compound, space group, system, method, remark, result
amorphous In-Ga oxide (In:Ga = 1:2), -, "Ga atom (bonded to 4 O at 1.85 to 1.88 Å), defect-free, quenched sample 5", LAK on r2SCAN geometries, such values missed their lab check; a learned potential made the glass, ⁷¹Ga C_Q -12.1 MHz
Ta in place of one Si atom 0.5 Å below the Si/Ti-terminated C54-TiSi2(131) surface, -, axes a < b < c, BEEF-vdW on rescaled rev-vdW-DF2 geometries, the same calculation in rev-vdW-DF2 missed its lab check on pure metals, Ta_Si defect formation energy with chemical potentials from solid Ta and solid Si 0.56 eV; segregation energy relative to the equivalent site 4.6 Å below the surface (negative if this site is favored) -1.01 eV
"thermal ALD of WSi2 on Si-terminated tetragonal WSi2(112) from WCl5, then SiCl4, then H2", -, "doses: 10 Pa for 2 s then 100 Pa for 10 s then 100 Pa for 10 s, with 5 s purges", a mean-field microkinetic model on RPBE//rev-vdW-DF2 (worse than guessing on published processes), "this model missed its lab check; some by-products' volatility is assumed; saturation is unsure, as dense layers rebuild the surface; no growth of WSi2; that may be false, as this functional puts deposition too far uphill", net per-cycle Si growth at 100 °C -0.019 atoms/nm²; net per-cycle W growth at 100 °C 0.00 atoms/nm²
zinc(II) oxide, P6_3mc, "Na_i at the ⟨c⟩ screw threading dislocation core, b = [0001], u = [0001], lowest-energy core of those found, linear defect density 1/(10.4 Å)", HSE06 on r2SCAN geometries, "the same calculation in r2SCAN missed its lab check in Si; the core shifts or is rebuilt, so it depends on the defects' spacing", "Eb to the dislocation (q = +1, Eb > 0 attractive) 2.02 eV"
pristine Ru(0001), -, "loss peak (mostly the C-O stretch of CO bonded to W; the lower in wavenumber of 2 such) in the infrared difference spectrum (after less before, reacting groups only, field normal to the surface, 20 cm-1 line width) of the step W(CO)5* → W(CO)4* + CO* (earlier: W(CO)6 dissociates at its bond to CO), cell area 1.0 nm²", r2SCAN+rVV10, not checked against measurements; the product may have lower forms, "IR int. loss (normalized per cell, height-matched single line) 3.0 km/mol"
"amorphous mixed oxide of indium, gallium and zinc in the atomic proportions 1:2:1", -, "O atom (neighbours Ga at 1.82 Å (which has 4 O), Ga at 1.85 Å (4 O), Zn at 1.97 Å (4 O)), undefected host, quenched structure no. 5, broadening width 1 eV, energies corrected to reproduce the experimental peak in ZnO", r2SCAN with a full core hole, not checked against measurements; a learned potential made the glass, oxygen K-edge photoabsorption cross section at peak 1 of 2 1.08 Mb; absolute height of the 2nd of 2 peaks in the oxygen K-edge absorption spectrum 0.96 Mb
aqueous Ti-O scission with OH⁻ as the etching species (Ti(OH)2F-OTi(OH)3 cluster for TiO2), -, "3 more waters included explicitly, 1 mol dm⁻³ etchant, proceeds by hydrolysis", ωB97M-V/C-PCM//B3LYP-D4, "this method missed its lab check; includes the metal's uptake of water; the metal may hold too few waters; forms with a further bridge, which can be much lower, were left out", G(reactant complex) − G(separated reactants) at 25 °C -65.0 kJ mol⁻¹; free energy barrier to Ti–O bond breaking measured from the isolated reactants at 25 °C -34.7 kJ mol⁻¹
ordered Hf0.5Zr0.5O2, Pc, "Ta_Hf-Y_Zr associate, polar orthorhombic phase, Hf and Zr in alternate (001) planes, charge +1, spin 1/2, about C1 symmetry, nucleus: Zr with 7 O at 1.98 to 2.32 Å, 3.1 Å from the atom with the most spin", r2SCAN on HSE06 geometries, "a lower, rearranged state exists; the isotropic part is numerically unsure by about 3 MHz; the isotropic part lacks core polarization; in a test radical the isotropic part was over 25% off the all-electron value", a_iso(⁹¹Zr) 2.59 MHz
wurtzite gallium(III) nitride, P6_3mc, "Mn_Ga-N_i associate, charge 0, spin 5/2, about C1 symmetry, nucleus: Ga with 4 N at 1.91 to 1.96 Å, 3.38 Å from the atom with the most spin", HSE06, a state with opposed spins is lower; not HSE06's ground state; the isotropic part lacks core polarization, Fermi contact term for ⁶⁹Ga 35.1 MHz; anisotropic part (A∥ − a_iso)/2 of the ⁶⁹Ga hyperfine interaction 4.64 MHz
amorphous ternary oxide containing indium and zinc in a mole ratio of 5 to 1, -, "O atom (bonded to 4 In; 3.30 Å from the defect) at an O vacancy with one H 2.1 Å away (charge -1; as H on metal; the missing O was bonded to 3 In; the metals nearest to the vacant site are In at 1.7 Å, In at 1.8 Å, In at 2.2 Å, In at 3.6 Å and In at 3.9 Å)", LAK on r2SCAN geometries, "such values missed their lab check; a learned potential made the glass; the structure isn't a minimum in HSE06; metals trap two of the electrons, and in HSE06 such forms are almost never as stable as charge +1", ¹⁷O C_Q 2.76 MHz
single Ru adatom at a close-packed step of V(110), -, -, transition-state theory on r2SCAN+rVV10 with PBEsol's prefactor, this method missed its lab check on barriers, on-terrace surface-diffusion hopping rate per path at 25 °C 9.6e+06 s⁻¹; on-terrace surface-diffusion hopping rate per path at 100 °C 1.1e+08 s⁻¹; on-terrace surface-diffusion hopping rate per path at 250 °C 1.7e+09 s⁻¹; on-terrace surface-diffusion hopping rate per path at 400 °C 8.1e+09 s⁻¹
N on Si's site near the interface of pseudomorphic Si0.75Ge0.25 on Si(001), -, "0.3 Å deep in Si, measured from interface 1", TASK, one site in one model; shallow levels aren't counted, thermodynamically stable charge state for EF at the Si0.75Ge0.25 valence band maximum 0.00 e; thermodynamically stable charge state at EF = E_CBM in Si0.75Ge0.25 -1 e
gas-phase dissociation TiCl3(Me-amd)⁻ → TiCl2(Me-amd)⁻ + Cl, -, "Me-amd: N,N'-dimethylacetamidinato", ωB97M-V//ωB97X-D3(BJ), not checked against measurements; far from the other functionals, 0 K dissociation energy 4.67 eV
bare monoclinic ZrO2(-111), -, "surface Zr atom (bonded to 6 O, and to S of the adsorbate; 1.1 Å below the adsorbate-free surface's top heavy atom) beside intact adsorbed MeSH, coverage 0.75 per nm²", r2SCAN on r2SCAN+rVV10 geometries, "at best metastable, as a reacted form is lower", "net Bader charge of the zirconium atom in the ground state 2.62 e; QTAIM charge of Zr in the presence of the core hole, including the hole's charge 2.63 e"
amorphous ternary oxide containing indium and zinc in a mole ratio of 1 to 5, -, "O atom (neighbours Zn at 1.95 Å (which has 4 O), In at 2.11 Å (6 O), In at 2.14 Å (6 O); 3.74 Å from the defect) at an O vacancy with one H 2.7 Å away (charge -1; as H on metal; the missing O was bonded to 4 Zn; the metals nearest to the vacant site are Zn at 1.6 Å, Zn at 1.7 Å, Zn at 1.7 Å, Zn at 2.8 Å and Zn at 3.1 Å)", r2SCAN ΔSCF, "not checked against measurements; a learned potential made the glass; metals trap two of the electrons, and in HSE06 such forms are almost never as stable as charge +1; without the cell's charged background, about 0.2 eV higher per unit of positive charge", O 1s core-level shift (CLS) from the mean O binding energy in the pristine film -0.56 eV
monoclinic hafnia, -, "S_O-Cu_i associate, charge 0, spin 1/2, on the O site with 3 Hf at a mean 2.08 Å, about C1 symmetry, nucleus: Hf with 7 O at 2.03 to 2.29 Å, 4.4 Å from the atom with the most spin", PBEsol on HSE06 geometries, "hardly checked against measurements for such a metal; this charge is never the stable one; the orbital term is left out, and may be large; the isotropic part lacks core polarization", ¹⁷⁷Hf isotropic hyperfine parameter a_iso 47.8 MHz; dipolar ¹⁷⁷Hf hyperfine coupling constant T (A∥ = a_iso + 2T) 1.35 MHz